First-principles data

1. Ru(0001) (clean surface), reaction MoCl5 → MoCl4* + Cl* at a full inhibitor layer of aniline (bound by aniline → C6H6N* + ½ H2; 1.9 per nm²), surface cell area 1.57 nm²: r²SCAN+rVV10 (remark: an unconfirmed saddle; the inhibitors move aside, over an unknown barrier) Bader charge of the reacting Ru atom at the transition state 0.09 e, Bader charge of the reacting Mo atom at the transition state 1.45 e, Bader charge of the reacting Cl atom at the transition state -0.54 e